First-principles data

With DFT-PBEsol, we obtain for GeSi10C [P3m1] a formation energy per atom of 0.17 eV/atom.
Calculations on ZrTiSnS6 [P3m1] with mTASK yield a hole effective mass m_h* harmonically averaged over directions of 1.143 m₀.
Calculations on K2NaSbO4 [I-4] with DFT-PBEsol yield a cell volume per atom of 18.3 A^3/atom.
With SOGGA11, we obtain for tantalum hemicarbide [P-31m] a formation energy per atom of -0.78 eV/atom. Experiment gives Ta2C (cph metal sublattice) a formation enthalpy of -210 kJ/mol (298 K).
Calculations on HfMo2N2 [Immm] (on the lattice of HfTi2N2) with HISS+SOC yield a theoretical E_g of 0.00 eV.
Calculations on Ca2BrCl7 [P1] with PET-MAD-S 1.6 (machine-learned potential) yield a transverse acoustic velocity v_T in polycrystalline form of 1.820 km s⁻¹ and a Debye temperature (elastic) of 201.4 K.
Calculations on Zr2InN [R3m] with DFT-PBEsol yield a formation energy per atom of -1.20 eV/atom.
Calculations on Sn3PtS7Te [R3m] with MACE-MPA-0 (machine-learned potential) yield a lowest optical phonon frequency at Γ (imaginary shown as negative) of 57.45 cm^-1.